First-principles data

trigonal Se(10-10) covered by cubic Cu3Au(100) was studied in r2SCAN+rVV10 with HSE06 band edges (remark: this method failed a lab check: a barrier's change between two metals on one substrate), where its barrier height ΦBn equals 1.06 eV and its barrier height ΦBp equals 0.52 eV.